{"formula": "triclinic C26H24N2NiO2S4", "sg": "P-1", "xc": "r²SCAN+rVV10", "ΔE_hull [meV atom⁻¹]": 216, "E_coh per atom [eV/atom]": 4.95, "mass density [g cm⁻³]": 1.62}
{"formula": "monoclinic Ca2Cu3Si2", "sg": "C2/m", "xc": "r²SCAN", "main component Vzz of the EFG tensor at Ca [×10²¹ V/m²]": 2.88, "Ca quadrupolar asymmetry parameter ηQ": 0.33, "absolute value of the nuclear quadrupole coupling constant of calcium [MHz]": 2.84, "highest zero-field quadrupole resonance frequency of the Ca nuclei [MHz]": 0.602, "main component Vzz of the EFG tensor at Si [×10²¹ V/m²]": 2.55, "Si quadrupolar asymmetry parameter ηQ": 0.10}
{"formula": "hexagonal Hf3CuAu2Zn3", "sg": "P-62m", "xc": "r²SCAN", "shear elastic modulus [GPa]": 71.4, "E [GPa]": 184, "Poisson's coefficient ν": 0.29, "mass density [g cm⁻³]": 12.8, "modulus of hydrostatic compression [GPa]": 146, "elastic anisotropy (universal index)": 0.57}
{"formula": "orthorhombic LiEu2Ge3", "sg": "Pnnm", "xc": "r²SCAN", "relative change in magnetic moment per unit volumetric strain, (dM/M)/(dV/V)": 0.05, "modulus of hydrostatic compression [GPa]": 47.5}